{"formula": "PdCuSn", "sg": "I4/mmm", "case": "(001) surface, 6.8 Å film", "xc": "optB86b-vdW", "work function [eV]": 4.69}
{"formula": "trigonal CoNiCu₄(112̄0)", "sg": "P3m1", "case": "5.0 Å thick", "xc": "r²SCAN", "work function [eV]": 4.43}
{"formula": "monoclinic TaNi₄Ga(010)", "sg": "C2/m", "case": "11.7 Å thick", "xc": "r2SCAN+rVV10", "work function [eV]": 4.75}
{"formula": "hexagonal SrTa₄O₁₁", "sg": "P6₃22", "case": "selenium atom occupying an oxygen lattice site (site 2 of 3), substituted fraction x = 1/22", "xc": "HSE", "substitution energy [eV]": 5.17}
{"formula": "MgI2", "sg": "P3m1", "case": "Te substituting for I (site 3 of 6), 1 in 24", "xc": "rVV10", "remark": "doubtful: the moment doesn't fit the electron count, so bands are partly filled on this k-mesh", "net spin moment of the cell [μB]": 0.778, "largest spin moment on one atom [μB]": 0.359}
{"formula": "scheelite-type LiBiF₄(001)", "case": "8.4 Å thick", "xc": "r²SCAN", "surface energy [J/m²]": 0.62}
{"formula": "trigonal CsNaPbF₆", "sg": "P312", "xc": "GGA-PBEsol", "calculated widest gap near the Fermi level [eV]": 3.833, "calculated gap between filled and empty levels [eV]": 3.833}
{"formula": "TaRuRhGe", "case": "(100) film, about 8 Å thick, with Ir for the outermost Rh", "xc": "r²SCAN", "work function [eV]": 4.69}
{"formula": "orthorhombic Gd₃AlO₆", "sg": "Cmc2₁", "case": "neutral aluminum vacancy, 40-site supercell", "xc": "GGA-PBEsol", "remark": "doubtful", "net spin moment of the cell [μB]": 81, "largest spin moment on one atom [μB]": 6.838}
{"formula": "Si2CGe", "sg": "Fmm2", "xc": "r2SCAN+D3(BJ)", "calculated band gap [eV]": 0.00}
{"formula": "monoclinic Na₄NiPtSe₄", "sg": "Cm", "xc": "DFT-LDA", "volume [Å³ per atom]": 20.4}
{"formula": "trigonal Al₂BPAs₂(112̄0)", "sg": "P3m1", "case": "7.5 Å thick", "xc": "vdW-DF", "remark": "doubtful: it includes the strain energy of another functional's geometry", "surface energy [J/m²]": 0.42}
{"formula": "monoclinic Sc₃BiSbTe", "sg": "C2", "xc": "SOGGA", "remark": "doubtful: it includes the strain energy of another functional's geometry", "energy of mixing from Sc3Sb2Te and Sc3Bi2Te in the C2/c structure [meV/atom]": 0.127}
{"formula": "orthorhombic PbClBr", "sg": "Pnma", "xc": "GGA-PBEsol", "formation energy [eV per atom]": -1.14}
{"formula": "rhombohedral SrNiAl₂", "sg": "R3m", "case": "silver atom occupying a nickel lattice site, with 7.69% silver", "xc": "HSE", "density of states within about 0.4 eV of the Fermi level [states/eV per atom]": 0.457}
{"formula": "Sc7As2Te2", "sg": "Imm2", "case": "neutral Te interstitial, 33-atom cell", "xc": "GGA-PBEsol", "remark": "doubtful: the average over energy may be far from the value at the Fermi level itself, and can even change the other way", "density of states within about 0.4 eV of the Fermi level [states/eV per atom]": 0.912}
{"formula": "In3P2Sb", "sg": "P21", "xc": "r²SCAN", "calculated widest gap near the Fermi level [eV]": 0.315, "calculated gap between filled and empty levels [eV]": 0.315}
{"formula": "monoclinic Ga₂TeS", "sg": "C2/m", "case": "nanosheet, number of layers: 1", "xc": "HSE06+D3", "ionization potential [eV]": 6.03}
{"formula": "tetragonal TiV₂N(100)", "sg": "P4/nmm", "case": "7.5 Å thick", "xc": "HSE", "density of states within about 0.2 eV of the Fermi level [states/eV per atom]": 0.458}
{"formula": "tetragonal VPd₅Au₂(100)", "sg": "I4/mmm", "case": "9.8 Å thick", "xc": "SOGGA", "density of states within about 0.2 eV of the Fermi level [states/eV per atom]": 0.854, "spin polarisation near the Fermi level [%]": 33.67, "largest spin moment on one atom [μB]": 1.172}
{"formula": "Y5Ge3", "sg": "P63/mcm", "xc": "r²SCAN", "density of states within about 0.4 eV of the Fermi level [states/eV per atom]": 0.528}
{"formula": "high quartz (SiO₂)", "xc": "LAK", "remark": "doubtful: it includes the strain energy of another functional's geometry", "formation energy [eV per atom]": -3.06, "measured": "SiO2 (phase not stated): formation enthalpy = -911 kJ/mol"}
{"formula": "orthorhombic RuB(010)", "sg": "Immm", "case": "4.9 Å thick", "xc": "HSE", "calculated band gap [eV]": 0.00}
{"formula": "orthorhombic Co₃Si(010)", "sg": "Cmcm", "case": "3.7 Å thick", "xc": "r²SCAN", "work function [eV]": 4.52}
{"formula": "GaAlSTeSe", "sg": "P1", "xc": "PET-OMAD-S (machine-learned potential)", "volume [Å³ per atom]": 25.7}
{"formula": "Y3Pd2", "sg": "R-3", "case": "Zr substituting for Y (10-fold site), 1 in 18", "xc": "r²SCAN", "lattice constant a [Å]": 8.714, "lattice constant c [Å]": 16.61, "mean distance from the doped site to its 10 nearest neighbours [Å]": 3.115, "change in volume per atom [%]": -1.041}
{"formula": "orthorhombic Nb₂MoVS₈", "sg": "Pmm2", "xc": "PBEsol+DMFT", "largest lasting moment of a d shell in the paramagnet [μB]": 0.816, "largest instantaneous moment of a d shell [μB]": 1.921}
{"formula": "hexagonal WNi₂(101̄0)", "sg": "P6/mmm", "case": "10.5 Å thick", "xc": "WC", "density of states within about 0.2 eV of the Fermi level [states/eV per atom]": 0.933}
{"formula": "triclinic SrBiAsO₅", "sg": "P1̄", "case": "neutral arsenic vacancy, 32-atom supercell, elemental reference states", "xc": "DFT-LDA", "remark": "doubtful: it includes the strain energy of another functional's geometry", "formation energy [eV]": 6.81}
{"formula": "hexagonal KCuTe(112̄0)", "sg": "P6₃/mmc", "case": "11.0 Å thick", "xc": "r²SCAN", "surface energy [J/m²]": 0.38}
{"formula": "B2 RuAl", "sg": "Pm3̄m", "case": "titanium atom occupying a ruthenium lattice site, substituted fraction x = 1/16", "xc": "PET-OMat-S (machine-learned potential)", "substitution energy [eV]": -0.05}
{"formula": "Cs2NbBr2I4", "sg": "C2/m", "xc": "r²SCAN", "density of states within about 0.2 eV of the Fermi level [states/eV per atom]": 1.048}